Relaxed structures from a DFT study of interstitial B inside the layer in free-standing monolayer 1T-PtSe2

They can include metastable forms and reference structures, such as a clean host or a free molecule. Learned potentials proposed many of the starting structures, and made any amorphous part.

A slab (BPt25Se50, charge +1), relaxed in HSE06:
76
Lattice="18.4601 0 0 -9.23 15.9869 0 0 0 19" pbc="T T F"
Se 2.257 1.072 7.965
Se 16.205 1.071 7.966
Se 9.23 13.831 7.983
Pt 0.001 0.269 8.137
Se 0.001 4.202 8.174
Se 3.709 4.234 8.25
Se 14.752 4.234 8.249
Se 7.376 10.731 8.228
Se 11.085 10.731 8.228
Se 7.4 4.255 8.303
Se 11.061 4.255 8.302
Se -1.844 7.453 8.257
Se 1.845 7.453 8.258
Se 5.53 7.48 8.272
Se 9.23 7.484 8.253
Se 12.931 7.48 8.271
Se -3.673 10.683 8.303
Se 0 10.665 8.339
Se 3.674 10.683 8.304
Se -5.49 13.894 8.281
Se 5.49 13.893 8.281
Se 5.597 1.022 8.364
Se 9.23 1.032 8.408
Se 12.863 1.022 8.364
Se -1.826 13.856 8.403
Se 1.827 13.856 8.403
Pt 1.862 3.105 9.468
Pt 16.6 3.105 9.467
Pt 0 6.339 9.519
Pt 9.23 9.645 9.52
Pt -7.424 12.893 9.488
Pt 7.424 12.893 9.489
Pt 3.716 0.005 9.617
Pt 14.745 0.004 9.617
Pt 5.553 3.195 9.599
Pt 9.23 3.204 9.641
Pt 12.908 3.195 9.599
Pt 3.692 6.373 9.554
Pt 7.388 6.416 9.568
Pt 11.072 6.416 9.568
Pt 14.769 6.373 9.553
Pt -5.553 9.626 9.56
Pt -1.849 9.57 9.6
Pt 1.85 9.57 9.601
Pt 5.554 9.626 9.56
Pt -3.698 12.792 9.642
Pt 3.699 12.792 9.642
Pt 0 12.767 9.694
Pt -1.836 15.973 9.72
Pt 1.837 15.973 9.72
B 0 0.026 10.204
Se 0 1.997 10.818
Se -1.833 5.226 10.801
Se 1.833 5.227 10.802
Se 7.41 8.566 10.841
Se 11.051 8.566 10.84
Se 9.23 11.801 10.791
Se 3.681 2.146 10.879
Se 14.78 2.146 10.878
Se 5.543 5.341 10.87
Se 12.918 5.34 10.87
Se 9.23 5.369 10.885
Se 0 8.448 10.868
Se -3.722 8.506 10.863
Se 3.722 8.506 10.864
Se -5.63 11.774 10.853
Se 5.63 11.774 10.854
Se -7.507 15.013 10.871
Se 7.508 15.013 10.871
Se 7.378 2.163 10.963
Se 11.083 2.163 10.962
Se -1.874 11.68 10.951
Se 1.874 11.68 10.951
Se -3.729 14.902 10.998
Se 0 14.89 11.035
Se 3.729 14.902 10.998

A slab (BPt25Se50, net moment 1 μB), relaxed in HSE06:
76
Lattice="18.4601 0 0 -9.23 15.9869 0 0 0 19" pbc="T T F"
Pt 0.004 0.187 8.045
Se 2.224 1.159 7.98
Se 16.244 1.152 7.985
Se 9.227 13.695 8.017
Se 0.001 4.215 8.237
Se 3.706 4.258 8.303
Se 7.399 4.258 8.343
Se 11.063 4.258 8.343
Se 14.755 4.256 8.302
Se -1.85 7.45 8.31
Se 1.851 7.45 8.311
Se 5.532 7.469 8.335
Se 9.23 7.465 8.318
Se 12.928 7.469 8.333
Se -3.687 10.665 8.335
Se 0 10.658 8.349
Se 3.687 10.665 8.337
Se 7.371 10.686 8.295
Se 11.088 10.686 8.293
Se -5.516 13.873 8.291
Se 5.516 13.872 8.292
Se 5.585 1.035 8.362
Se 9.231 1.04 8.407
Se 12.877 1.034 8.363
Se -1.835 13.857 8.389
Se 1.836 13.857 8.39
Pt 1.857 3.129 9.521
Pt 16.605 3.127 9.521
Pt 7.422 12.851 9.533
Pt 11.037 12.852 9.531
Pt 3.692 0.007 9.594
Pt 14.77 0.005 9.595
Pt 5.546 3.192 9.628
Pt 12.915 3.191 9.628
Pt 0 6.351 9.577
Pt 3.689 6.377 9.62
Pt 7.386 6.404 9.629
Pt 11.075 6.403 9.629
Pt 14.772 6.377 9.618
Pt -5.548 9.612 9.622
Pt -1.848 9.576 9.631
Pt 1.848 9.576 9.632
Pt 5.548 9.612 9.624
Pt 9.23 9.619 9.59
Pt -3.705 12.792 9.643
Pt 3.704 12.791 9.645
Pt 9.231 3.196 9.668
Pt 0 12.774 9.683
Pt -1.844 15.973 9.709
Pt 1.845 15.973 9.709
B 0.001 0.033 10.087
Se 0.001 1.986 10.817
Se 9.23 11.777 10.848
Se -7.523 15.018 10.826
Se 7.525 15.017 10.828
Se 3.677 2.127 10.891
Se 14.786 2.126 10.891
Se -1.823 5.25 10.874
Se 1.824 5.25 10.875
Se 5.538 5.326 10.925
Se 9.231 5.347 10.938
Se 12.924 5.325 10.924
Se -3.701 8.516 10.925
Se 0 8.473 10.909
Se 3.7 8.516 10.927
Se 7.4 8.55 10.911
Se 11.061 8.55 10.91
Se -5.598 11.771 10.905
Se 5.597 11.771 10.908
Se 7.375 2.144 10.975
Se 11.086 2.144 10.975
Se -1.867 11.699 10.955
Se 1.866 11.699 10.956
Se -3.739 14.904 10.98
Se 0 14.891 11.02
Se 3.739 14.904 10.982

A slab (BPt25Se50, net moment 1 μB), relaxed in HSE06:
76
Lattice="18.4601 0 0 -9.23 15.9869 0 0 0 19" pbc="T T F"
Pt 0.001 0.192 8.043
Se 2.221 1.16 7.981
Se 16.24 1.159 7.981
Se 9.23 13.7 8.015
Se 0 4.22 8.235
Se 3.706 4.262 8.301
Se 7.399 4.263 8.342
Se 11.062 4.263 8.342
Se 14.755 4.262 8.301
Se -1.85 7.454 8.309
Se 1.851 7.455 8.309
Se 5.533 7.474 8.333
Se 9.23 7.47 8.317
Se 12.928 7.474 8.333
Se -3.687 10.669 8.335
Se 0 10.663 8.349
Se 3.688 10.669 8.335
Se 7.372 10.69 8.293
Se 11.088 10.69 8.293
Se -5.516 13.877 8.29
Se 5.516 13.877 8.29
Se 5.585 1.039 8.361
Se 9.23 1.045 8.406
Se 12.876 1.039 8.361
Se -1.835 13.861 8.388
Se 1.836 13.861 8.388
Pt 1.856 3.132 9.519
Pt 16.604 3.132 9.519
Pt -7.422 12.857 9.531
Pt 7.423 12.856 9.531
Pt 3.692 0.01 9.593
Pt 14.769 0.01 9.593
Pt 5.546 3.196 9.627
Pt 12.915 3.196 9.627
Pt 0 6.355 9.576
Pt 3.689 6.382 9.617
Pt 7.386 6.408 9.628
Pt 11.075 6.408 9.628
Pt 14.772 6.381 9.617
Pt -5.548 9.617 9.622
Pt -1.848 9.58 9.631
Pt 1.849 9.58 9.631
Pt 5.548 9.617 9.623
Pt 9.23 9.623 9.589
Pt -3.704 12.796 9.643
Pt 3.705 12.796 9.643
Pt 9.23 3.2 9.667
Pt 0 12.778 9.682
Pt -1.845 15.978 9.708
Pt 1.845 15.978 9.708
B 0 0.038 10.084
Se 0.001 1.991 10.814
Se 9.23 11.782 10.847
Se -7.524 15.022 10.825
Se 7.525 15.022 10.825
Se 3.676 2.131 10.889
Se 14.785 2.131 10.889
Se -1.823 5.254 10.873
Se 1.824 5.254 10.873
Se 5.537 5.33 10.924
Se 12.924 5.33 10.924
Se 9.23 5.351 10.938
Se -3.7 8.52 10.925
Se 0 8.477 10.908
Se 3.701 8.52 10.925
Se 7.4 8.554 10.91
Se 11.06 8.554 10.91
Se -5.598 11.776 10.905
Se 5.598 11.776 10.906
Se 7.374 2.148 10.974
Se 11.086 2.148 10.974
Se -1.866 11.704 10.955
Se 1.867 11.704 10.955
Se -3.738 14.909 10.98
Se 0 14.895 11.019
Se 3.739 14.908 10.98

A slab (BPt25Se50, charge -1), relaxed in HSE06:
76
Lattice="18.4601 0 0 -9.23 15.9869 0 0 0 19" pbc="T T F"
Pt 0 0.007 8.009
Se 2.113 1.224 8.029
Se 16.347 1.224 8.029
Se 9.23 13.554 8.029
Se 0 4.247 8.311
Se -5.555 13.87 8.311
Se 5.556 13.87 8.311
Se 5.552 1.061 8.362
Se 9.23 1.063 8.398
Se 12.909 1.061 8.362
Se 3.691 4.283 8.362
Se 7.391 4.272 8.383
Se 11.069 4.272 8.383
Se 14.77 4.283 8.362
Se -1.854 7.458 8.368
Se 1.855 7.458 8.368
Se 5.532 7.468 8.398
Se 9.23 7.458 8.384
Se 12.928 7.468 8.398
Se -3.702 10.659 8.367
Se 0 10.662 8.359
Se 3.703 10.659 8.368
Se 7.37 10.656 8.362
Se 11.091 10.656 8.362
Se -1.848 13.87 8.368
Se 1.848 13.87 8.368
Pt 3.65 0.023 9.587
Pt 14.81 0.023 9.587
Pt 1.842 3.156 9.587
Pt 16.619 3.156 9.587
Pt 0 6.378 9.645
Pt -3.71 12.805 9.644
Pt 3.711 12.805 9.644
Pt 7.422 12.822 9.587
Pt 11.039 12.822 9.586
Pt 7.372 0.001 9.688
Pt 11.088 0.001 9.688
Pt 5.532 3.198 9.66
Pt 9.23 3.199 9.691
Pt 12.929 3.198 9.66
Pt -3.683 6.39 9.688
Pt 3.683 6.39 9.688
Pt 7.382 6.401 9.691
Pt 11.079 6.401 9.691
Pt -5.541 9.609 9.687
Pt -1.847 9.596 9.664
Pt 1.847 9.596 9.664
Pt 5.541 9.609 9.688
Pt 9.23 9.605 9.66
Pt 0 12.795 9.664
B 0 0.006 10.029
Se 0 1.966 10.828
Se -7.531 15.011 10.827
Se 7.532 15.011 10.827
Se 3.665 2.12 10.912
Se 14.795 2.12 10.913
Se 9.231 11.761 10.912
Se 7.37 2.135 10.981
Se 11.09 2.135 10.981
Se -1.813 5.292 10.962
Se 1.814 5.292 10.962
Se 5.53 5.322 10.981
Se 9.23 5.333 10.991
Se 12.93 5.322 10.981
Se -3.678 8.539 10.991
Se 0 8.515 10.955
Se 3.679 8.539 10.991
Se 7.39 8.544 10.982
Se 11.07 8.544 10.982
Se -1.859 11.736 10.955
Se 1.86 11.736 10.955
Se -5.557 11.777 10.962
Se 5.558 11.778 10.962
Se -3.744 14.918 10.962
Se 0 14.91 10.991
Se 3.744 14.918 10.963

A slab (BPt25Se50, charge +1), relaxed in rev-vdW-DF2:
76
Lattice="18.5935 0 0 -9.2967 16.1024 0 0 0 19" pbc="T T F"
Se 2.256 1.089 7.949
Se 16.334 1.091 7.945
Se 9.298 13.899 7.978
Pt -0.003 0.247 8.119
Se 0 4.227 8.17
Se 3.732 4.264 8.237
Se 14.861 4.265 8.237
Se -1.857 7.504 8.243
Se 1.857 7.504 8.243
Se 9.297 7.538 8.242
Se 7.43 10.804 8.217
Se 11.164 10.803 8.218
Se 5.636 1.033 8.341
Se 12.956 1.033 8.341
Se 7.451 4.287 8.287
Se 11.141 4.287 8.287
Se 5.569 7.533 8.259
Se 13.024 7.533 8.26
Se 0 10.74 8.315
Se -3.704 10.759 8.285
Se 3.704 10.759 8.284
Se -5.539 13.995 8.26
Se 5.539 13.996 8.259
Se 9.296 1.042 8.386
Se -1.842 13.957 8.377
Se 1.842 13.957 8.376
Pt 1.868 3.125 9.487
Pt 16.725 3.126 9.486
Pt 0 6.384 9.531
Pt 9.297 9.713 9.534
Pt -7.48 12.985 9.499
Pt 7.481 12.986 9.497
Pt 3.735 0.008 9.618
Pt 14.857 0.009 9.617
Pt 5.59 3.217 9.606
Pt 9.296 3.227 9.647
Pt 13.002 3.218 9.605
Pt 3.716 6.417 9.564
Pt 14.877 6.417 9.564
Pt 7.44 6.462 9.579
Pt 11.153 6.462 9.579
Pt -1.863 9.639 9.604
Pt 1.863 9.639 9.604
Pt -5.593 9.696 9.571
Pt 5.593 9.697 9.57
Pt -3.727 12.886 9.642
Pt 3.727 12.886 9.641
Pt 0 12.86 9.691
Pt -1.852 16.089 9.719
Pt 1.851 16.089 9.719
B -0.001 0.039 10.196
Se -1.847 5.271 10.84
Se 1.847 5.272 10.84
Se 9.296 11.885 10.832
Se -0.001 2.012 10.861
Se 3.708 2.158 10.913
Se 14.884 2.159 10.912
Se 5.581 5.377 10.903
Se 9.296 5.406 10.918
Se 13.012 5.377 10.903
Se 0 8.514 10.897
Se -3.744 8.568 10.896
Se 3.745 8.568 10.895
Se 7.461 8.628 10.877
Se 11.132 8.628 10.877
Se -5.662 11.859 10.89
Se 5.662 11.86 10.888
Se -7.568 15.131 10.893
Se 7.567 15.131 10.893
Se 7.431 2.176 10.989
Se 11.162 2.176 10.989
Se -1.887 11.768 10.972
Se 1.888 11.769 10.971
Se -3.761 15.01 11.019
Se 3.761 15.011 11.018
Se 0 14.997 11.055

A slab (BPt25Se50, net moment 1 μB), relaxed in rev-vdW-DF2:
76
Lattice="18.5935 0 0 -9.2967 16.1024 0 0 0 19" pbc="T T F"
Pt -0.001 0.183 8.039
Se 2.221 1.165 7.96
Se 16.37 1.168 7.958
Se 9.299 13.794 7.999
Se 0 4.242 8.221
Se 5.624 1.047 8.339
Se 12.97 1.047 8.339
Se 3.73 4.29 8.283
Se 7.45 4.293 8.322
Se 11.143 4.293 8.323
Se 14.863 4.29 8.284
Se -1.863 7.505 8.29
Se 1.863 7.505 8.289
Se 5.571 7.527 8.315
Se 9.297 7.525 8.3
Se 13.022 7.527 8.316
Se -3.716 10.746 8.316
Se 0 10.738 8.326
Se 3.716 10.747 8.315
Se 7.427 10.767 8.276
Se 11.168 10.767 8.277
Se -5.561 13.978 8.271
Se 5.561 13.979 8.27
Se 9.297 1.052 8.386
Se -1.85 13.961 8.366
Se 1.85 13.961 8.365
Pt 1.866 3.149 9.529
Pt 16.727 3.15 9.53
Pt -7.478 12.951 9.538
Pt 7.479 12.951 9.536
Pt 3.713 0.011 9.596
Pt 14.88 0.012 9.596
Pt 5.585 3.218 9.63
Pt 13.009 3.218 9.631
Pt 0 6.399 9.581
Pt 3.714 6.425 9.622
Pt 14.88 6.425 9.623
Pt 7.438 6.454 9.633
Pt 11.155 6.454 9.633
Pt -1.861 9.648 9.633
Pt 1.861 9.649 9.632
Pt -5.588 9.686 9.628
Pt 5.588 9.687 9.627
Pt 9.297 9.693 9.595
Pt -3.732 12.888 9.645
Pt 3.732 12.889 9.644
Pt 9.297 3.223 9.67
Pt 0 12.87 9.682
Pt -1.86 16.092 9.709
Pt 1.86 16.093 9.709
B 0 0.038 10.094
Se 0 1.999 10.849
Se 3.703 2.144 10.919
Se 14.89 2.145 10.92
Se -1.835 5.294 10.904
Se 1.836 5.293 10.903
Se 0 8.539 10.934
Se 7.452 8.616 10.938
Se 11.141 8.616 10.939
Se -5.634 11.861 10.936
Se 5.635 11.862 10.934
Se 9.296 11.867 10.879
Se -7.58 15.133 10.854
Se 7.581 15.133 10.853
Se 7.428 2.162 10.999
Se 11.166 2.162 10.999
Se 5.576 5.368 10.951
Se 9.296 5.389 10.964
Se 13.017 5.368 10.951
Se -3.725 8.58 10.953
Se 3.725 8.58 10.952
Se -1.88 11.789 10.978
Se 1.881 11.789 10.977
Se -3.768 15.015 11.005
Se 0 15.002 11.042
Se 3.769 15.015 11.005

A slab (BPt25Se50, charge -1), relaxed in rev-vdW-DF2:
76
Lattice="18.5935 0 0 -9.2967 16.1024 0 0 0 19" pbc="T T F"
Pt 0.001 0.002 7.997
Se 2.121 1.223 7.99
Se 16.474 1.223 7.991
Se 9.297 13.656 7.991
Se 5.591 1.063 8.334
Se 13.003 1.063 8.333
Se 0 4.27 8.281
Se 3.716 4.31 8.333
Se 14.877 4.31 8.333
Se -1.867 7.506 8.34
Se 1.867 7.506 8.34
Se -3.729 10.733 8.34
Se 0 10.735 8.331
Se 3.729 10.733 8.34
Se 7.422 10.73 8.333
Se 11.171 10.73 8.333
Se -5.598 13.967 8.282
Se -1.863 13.966 8.34
Se 1.862 13.966 8.34
Se 5.598 13.967 8.281
Se 9.297 1.064 8.371
Se 7.443 4.297 8.354
Se 11.15 4.297 8.354
Se 5.57 7.519 8.371
Se 9.297 7.508 8.354
Se 13.023 7.519 8.371
Pt 3.672 0.019 9.582
Pt 14.921 0.019 9.581
Pt 1.853 3.17 9.581
Pt 16.741 3.17 9.581
Pt 0 6.419 9.639
Pt -3.737 12.893 9.639
Pt 3.737 12.893 9.638
Pt 7.477 12.913 9.581
Pt 11.116 12.913 9.581
Pt 5.572 3.217 9.654
Pt 9.297 3.217 9.685
Pt 13.022 3.217 9.654
Pt -3.709 6.431 9.684
Pt 3.708 6.431 9.684
Pt 7.434 6.443 9.685
Pt 11.159 6.443 9.685
Pt -5.581 9.675 9.684
Pt -1.86 9.661 9.66
Pt 1.86 9.661 9.66
Pt 5.581 9.675 9.683
Pt 9.297 9.669 9.654
Pt 0 12.882 9.66
Pt -1.873 16.098 9.684
Pt 1.873 16.098 9.684
B 0 0 10.04
Se 0 1.972 10.846
Se -7.589 15.117 10.847
Se 7.589 15.117 10.846
Se 3.69 2.131 10.931
Se 14.903 2.13 10.931
Se 9.297 11.842 10.931
Se 7.423 2.146 10.999
Se 11.171 2.146 10.999
Se -1.823 5.322 10.981
Se 1.823 5.322 10.981
Se 5.57 5.356 10.999
Se 9.297 5.368 11.006
Se 13.024 5.356 10.999
Se -3.704 8.596 11.01
Se 0 8.57 10.973
Se 3.704 8.596 11.01
Se 7.443 8.602 10.999
Se 11.15 8.602 10.999
Se -1.874 11.817 10.973
Se 1.875 11.817 10.973
Se -5.599 11.863 10.981
Se 5.599 11.863 10.981
Se -3.775 15.019 10.982
Se 0 15.012 11.01
Se 3.775 15.02 10.981
